At the HSE06 (partly with r²SCAN force constants) + T-matrix and Boltzmann transport level, B on the Ga site in α-gallium sesquioxide [R-3c] (RTA at T = 300 K, 1×10²⁰ cm⁻³ neutral defects, B displaced from the lattice site after relaxation) (remark: the same calculation in r2SCAN missed its lab check; the change in the bonds probably reaches beyond the atoms calculated) shows a cut-off frequency below which phonon modes account for 50% of the lattice heat conduction of 2.4 THz and a phonon mean free path (MFP) at which cumulative κ reaches 50% of the total of 56 nm. At the CCSD(T)//ωB97X-D3(BJ) level, the gas-phase dissociative ionization e⁻ + BH2(NMe2) → BH2⁺ + NMe2 + 2 e⁻ (remark: not checked against measurements) shows a thermodynamic threshold (T = 0 K) of 13.89 eV. At the r²SCAN+SOC + Boltzmann transport with a constant mean free path level, monoclinic Al4Mo [Cm] (r2SCAN-relaxed structure, c < a < b) (remark: the same calculation in r2SCAN missed its lab check; the mean Hall coefficient's sign depends on the scattering that is assumed; so anisotropic that a polycrystal's value can lie far from the mean) shows a 295 K ordinary Hall coeff. (low field, avg. over directions, − for electrons, + for holes) of 5.66 ×10⁻¹⁰ m³/C. According to ωB97M-V//ωB97X-D3(BJ), the gas-phase dissociation NMe3 → NMe2 + CH3 (parent molecule: trimethylamine) (remark: not checked against measurements) has a dissociation energy at 0 K of 3.28 eV. According to r²SCAN, Zn on La's site in hexagonal La2O3 [P-3m1] (net spin 2 μB at charge +1 and 1 μB at charge 0) (remark: the same atoms are lower as another defect; one vibration describes it poorly; from an extrapolated curve; such values missed their lab check) has an electron–phonon coupling strength (Huang–Rhys factor) in charge state +1, from the geometry of charge state 0 of 35. At the LC-ωPBE-D3(BJ)/SMD//B3LYP-D4 level, the aqueous cleavage of the Si-Si bond of Si(OSiH3)(SiH3)(OH)-SiH3 (a cluster model of silicon with oxygen) by water (associative pathway in pure water, 3 extra explicit H2O) (remark: this method missed its lab check) shows a Gibbs energy of activation at 25 °C taken as the largest increase from the reactants or any preceding minimum of 97.4 kJ mol⁻¹ and a log10 of the pseudo-first-order Eyring rate constant per bond in s⁻¹ at 25 °C in pure water of -4.3. According to DD-RSH-CAM, an interstitial Ru atom in YAG (yttrium aluminium garnet) [Ia-3d] (remark: a lower state may be missing; less sure for a partly filled d or f shell; the host's gap may be too wide; this method missed its lab check) has a charge-state transition level (+2/+1) referenced to the VBM of 5.06 eV, a charge-state transition level (+2/+1) under the CBM of 3.03 eV, a charge-state transition level (+1/0) referenced to the VBM of 5.68 eV and a donor ionization energy (+1/0) of 2.41 eV. According to r²SCAN, a Zn atom (bonded to 4 O; 1.72 Å from the defect) at an O vacancy (charge 0; the missing O was bonded to 1 In and 3 Zn; nearest metals Zn at 1.5 Å, Zn at 1.7 Å, Zn at 1.7 Å, Zn at 2.7 Å and In at 3.0 Å) in non-crystalline In-Zn oxide of metal composition In:Zn = 1:1 (remark: not checked against measurements; a learned potential made the glass; it may ionize in a larger cell; includes a lasting rearrangement of the glass; with the core hole its sign may differ) has an initial-state ΔBE(Zn 1s) vs. the Zn mean in the defect-free film of 0.38 eV and a Zn 1s BE shift (initial state only, same atom, defective minus pristine) of 0.36 eV. At the r²SCAN ΔSCF on r²SCAN+rVV10 geometries level, a Si atom (bonded to 2 N and 2 C) of intact adsorbed SiMe2(NMe2)2 on clean Si-Co-Si trilayer-terminated CoSi2(111) (θ = 0.91 nm⁻²) (remark: its lab check passed, but had no case like this) shows an initial-state component of the Si 2p3/2 binding energy shift with respect to the substrate line of 1.62 eV. At the RPBE//r²SCAN+rVV10 level, the reaction AlMe3 → C3H8Al* + H* (by C-H scission, with the H going to the surface's N; AlMe3 = trimethylaluminium) on bare TiN(100) (1.16 nm² cell) (remark: r2SCAN+rVV10 missed its lab check on barriers) shows an activation energy from the adsorbed state of 1.55 eV and a TS energy relative to separated reactants of 1.05 eV. According to r²SCAN, the hop of a host Ta atom into an adjacent Ta vacancy in tetragonal ditantalum silicide [I4/mcm] (migration path of 3.26 Å, initial-to-final site vector (0.5, 0.17, 0) in crystal coordinates) (remark: not checked against measurements) has a migration energy Em of 4.55 eV. According to r²SCAN ΔSCF on r²SCAN+rVV10 geometries, a C atom (bonded to H, 2 C and Zr; one of 5 alike) of intact adsorbed ZrCp(NMe2)3 on bare MgO (100) substrate (θ = 0.71 nm⁻²) (remark: its lab check passed, but had no case like this; a bond of the surface opens) has a C 1s core ionization energy (relative to the vacuum level of the surface with no adsorbate, calibrated using one experimental peak) of 288.97 eV. At the r²SCAN level, an In atom (with a share of the trapped electrons; neighbours O at 2.14, 2.20, 2.31, 2.52 and 2.54 Å; nearest metal In at 3.04 Å; 2.67 Å from the defect) at interstitial H (charge -1; as a hydroxyl; nearest metals In at 2.4 Å, Ga at 2.5 Å, In at 2.5 Å, In at 2.7 Å and Ga at 3.0 Å) in non-crystalline In-Ga oxide of metal composition In:Ga = 1:1 (remark: not checked against measurements; a learned potential made the glass; metals trap two of the electrons, and in HSE06 such forms are almost never as stable as charge +1; includes a lasting rearrangement of the glass; without the cell's charged background, about 0.2 eV higher per unit of positive charge; with the core hole its sign may differ) shows an initial-state ΔBE(In 1s) vs. the In mean in the defect-free film of 0.25 eV and an In 1s BE shift (initial state only, same atom, defective minus pristine) of 0.16 eV. According to PBEsol + Boltzmann transport with a constant mean free path, orthorhombic CdPdCa [Pnma] (r²SCAN meta-GGA geometry, axes labelled c, a, b from longest to shortest) (remark: the same calculation in r2SCAN missed its lab check; a component's sign depends on the scattering that is assumed) has an ordinary Hall coefficient R0 at 295 K in a weak field parallel to a (negative for electron-like carriers) of -0.509 ×10⁻¹⁰ m³/C, an ordinary low-field Hall coefficient RH for B ∥ b at 295 K (negative for electrons) of -2.46 ×10⁻¹⁰ m³/C, an ordinary Hall coefficient R0 in the low-field limit (T = 295 K, H ∥ c, negative for electrons) of -1.57 ×10⁻¹⁰ m³/C and a 295 K ordinary Hall coeff. (low field, avg. over directions, − for electrons, + for holes) of -1.51 ×10⁻¹⁰ m³/C. At the r²SCAN on r²SCAN+rVV10 geometries level, the reaction Si-O + H2S → Si-SH + H-O of one molecule with one Si-O bond in non-crystalline SiO2 (one bond selected for low ETS, r = 1.63 Å, CN(attacked Si) = 4 O, CN(leaving O) = 2 Si, θ(Si–O–Si) = 117°) (remark: not checked against measurements; a learned potential made the glass) shows an energy of the pre-reaction complex relative to the gas-phase molecule and the bare glass of 0.06 eV. At the r²SCAN+rVV10 level, rhenium cluster (n = 2) on a monolayer WSe2 support (lowest-energy flat-lying configuration) shows a shortest intracluster Re–Re distance of 2.08 angstrom, a nearest-neighbour distance to surface Se of 2.45 angstrom, a Σq_Bader over the cluster atoms of 0.31 e, a cluster net spin magnetic moment from Hirshfeld analysis of 1.5 μB and a metal–support adhesion energy of the whole cluster, with the free cluster held in its adsorbed shape (positive if bound) of 1.45 eV. At the rev-vdW-DF2 level, untwisted double-layer MoSe2 with staggered AbA BcB stacking order (at 2 GPa vertical pressure, sites listed from the bottom up, capitals for anions) (remark: not checked against measurements; sensitive to the choice of valence shells) shows a vdW gap d_vdW (atomic plane to atomic plane) of 2.947 angstrom. At the r²SCAN level, an O atom (bonded to 3 In and 1 Ga; 3.11 Å from the defect) at an O vacancy holding one H (charge +1; as H on metal; the missing O was bonded to 2 In and 1 Ga; nearest metals In at 2.0 Å, Ga at 2.0 Å, In at 2.1 Å, Ga at 3.0 Å and In at 3.5 Å) in InGaZnO4 (amorphous, low density, 5.24 g/cm³) (remark: such values missed their lab check; a learned potential made the glass) shows a ¹⁷O C_Q of 3.68 MHz and a ηQ of 0.71. According to GGA-PBEsol, the step running along the [001] direction on the (110) facet of cubic elemental tantalum [Im-3m] (unreconstructed, monatomic step, from vicinal (320), terrace width 11.6 Å) (remark: such dipoles came out smaller than the few measured ones) has a step dipole moment per repeat unit (positive when it reduces the work function) of 0.450 D. At the r²SCAN-D4/SMD//B3LYP-D4 level, HF attack on SiH(OH)2–OSiH3 (molecular model of hydridosilsesquioxane) in water with cleavage of the Si–O bond (1 M etchant, 3 more waters treated explicitly, associative channel) (remark: this method missed its lab check) shows a Gibbs energy of activation at 25 °C taken as the largest increase from the reactants or any preceding minimum of 47.7 kJ mol⁻¹ and a base-10 logarithm of the per-bond Eyring rate in s⁻¹ at 25 °C and an etchant concentration of 1 mol L⁻¹ of 4.4. At the transition-state theory with Eckart tunneling on PBE0-D3(BJ)//ωB97X-D3(BJ) level, the gas-phase reaction between SiH2I2 and SiCl2 yielding the insertion product SiHCl2SiHI2 (remark: the same calculation in ωB97M-V missed its lab check on rates; may be far slower at low pressure) shows a log₁₀ of the rate coefficient in cm³ molecule⁻¹ s⁻¹ at 100 °C in the high-pressure limit of -20.6, a log₁₀ of the rate coefficient in cm³ molecule⁻¹ s⁻¹ at 200 °C in the high-pressure limit of -19.5, a log₁₀ of the rate coefficient in cm³ molecule⁻¹ s⁻¹ at 300 °C in the high-pressure limit of -18.7 and a log₁₀ of the rate coefficient in cm³ molecule⁻¹ s⁻¹ at 400 °C in the high-pressure limit of -18.1. According to DD-r²SCAN, Sc on Ga's site next to a vacancy of N in wurtzite GaN [P63mc] (net spin 0 μB at charge +1 and 1 μB at charge 0) has a charge-state transition level (+1/0) referenced to the VBM of 2.86 eV and a donor ionization energy (+1/0) of 0.83 eV. At the HSE level, the Σ17 (410)[001] symmetric tilt grain boundary in rutile SnO2 (remark: not checked against measurements; a lower structure may exist; may depend on the cell's size) shows a work of separation, W_sep of 1.30 J m⁻². According to PBE0-D3(BJ), the gas-phase reaction GeH3(OMe) → GeH2 + MeOH (remark: not checked against measurements) has a ΔH‡ (298 K), one step of 223.4 kJ mol⁻¹ and a molar entropy of activation for one step at 298 K and 1 bar of 3 J/(mol K).